Computed values

Crystal	Space group	Theory	Result
Ta6W3Ru	P21/m	r²SCAN	resistivity–mean free path product along the worst axis 13.5 ×10⁻¹⁶ Ω m²
IrPt	R-3m	r²SCAN	distance between nearest iridium atoms 2.65 Å; distance between nearest platinum atoms 2.75 Å
HoPtSi	Pnma	r²SCAN	ε1 at 633 nm 2.0; absorptive part ε2 of the complex permittivity for 633 nm light 14
Sc5SbTe4	I4/m	r2SCAN+rVV10	plasma energy ħω_p 4.36 eV; rms Fermi velocity ⟨v_F²⟩^(1/2) 5.18 ×10⁵ m/s; ρλ 14.1 ×10⁻¹⁶ Ω m²; ħω_p,min 4.23 eV; maximum plasma frequency 4.62 eV; product of resistivity and electron mean free path along the most favourable axis 13.1 ×10⁻¹⁶ Ω m²